Simulation summary

At the r2SCAN+rVV10 level, CrInRbSe3 in C2/m shows a net magnetic moment μ of 0.00 μ_B/atom.
At the DFT (r2SCAN) level, ordered Hf0.5Zr0.5As2 in P21/m shows a net magnetic moment μ of 0.00 μ_B/atom.
According to DFT (r2SCAN), RhFe7H in Pmm2 has a net magnetic moment μ of 2.22 μ_B/atom.
According to r2SCAN+rVV10, TaO2Cl2 in C2/c has a net magnetic moment μ of 0.00 μ_B/atom.
At the DFT (r2SCAN) level, ZrCaO3 in R-3 shows a net magnetic moment μ of 0.00 μ_B/atom.
At the DFT (r2SCAN) level, Fe4Mn3P in Im-3m shows a net magnetic moment μ of 1.95 μ_B/atom.
According to DFT (LDA), LiNiF3 in Pnma has a net magnetic moment μ of 0.00 μ_B/atom.
At the DFT (r2SCAN) level, Cu2Mg2AsP in P21/m shows a net magnetic moment μ of 0.00 μ_B/atom.
According to DFT (r2SCAN), EuSrLi2F6 in R32 has a net magnetic moment μ of 0.70 μ_B/atom.
At the DFT (r2SCAN) level, NaTlSe2 in R-3m shows a net magnetic moment μ of 0.00 μ_B/atom.
At the r2SCAN+U level, O3-CoNaO2 shows a net magnetic moment μ of 0.00 μ_B/atom.
According to DFT-PBEsol, Au2LiCsS2 in Cmme has a net magnetic moment μ of 0.00 μ_B/atom.
According to DFT (r2SCAN), Cu2LiIO6 in C2/m has a net magnetic moment μ of 0.00 μ_B/atom.
According to DFT (r2SCAN), AuLaS2 in P21/c has a net magnetic moment μ of 0.00 μ_B/atom.
At the r2SCAN+rVV10 level, Mg3LiS2Br3 in P3m1 shows a net magnetic moment μ of 0.00 μ_B/atom.
According to DFT (r2SCAN), Li17Cr7O24 in C2 (remark: the magnetic order is undecided) has a net magnetic moment μ of 0.23 μ_B/atom.